Computed values

O4 V1 Zr1 (I4_1md, no. 109) | r2SCAN+U | closest V–O contact distance 1.89 Å | closest Zr–O contact distance 2.06 Å
Ac1 Ce1 Rb2 Te4 (P2/m, no. 10) | r2SCAN+rVV10 | closest Ce–Te contact distance 3.23 Å | closest Ac–Te contact distance 3.32 Å | closest Rb–Te contact distance 3.63 Å
Br1 Cl5 Pt1 Tl2 (I4mm, no. 107) | r2SCAN+rVV10 | closest Pt–Cl contact distance 2.33 Å | closest Pt–Br contact distance 2.45 Å | closest Tl–Br contact distance 3.45 Å
Cl8 Fe2 Sn1 (C2/m, no. 12) | r2SCAN+U+rVV10 | closest Fe–Cl contact distance 2.16 Å | closest Sn–Cl contact distance 2.79 Å
Mg2 Pt3 Si2 (R3m, no. 160) | r2SCAN meta-GGA | closest Mg–Pt contact distance 2.52 Å | closest Pt–Si contact distance 2.56 Å
Au7 Ga1 Zn3 (C2/m, no. 12) | r2SCAN meta-GGA | closest Au–Ga contact distance 2.46 Å | closest Au–Zn contact distance 2.58 Å
As6 Cu1 Ni1 (C2/m, no. 12) | r2SCAN meta-GGA | closest Ni–As contact distance 2.39 Å | closest Cu–As contact distance 2.46 Å
C10H12CdN10O4S2 (P2_1/c, no. 14) | r2SCAN+rVV10 | closest O–H contact distance 1.02 Å | closest C–H contact distance 1.08 Å | closest C–N contact distance 1.17 Å | closest C–O contact distance 1.23 Å | N–N nearest-neighbor distance 1.29 Å | closest C–S contact distance 1.63 Å